First-principles data

Hg3AsI3 (Pm, No. 6)
functional: DFT-r2SCAN
ΔHf: -0.35 eV per atom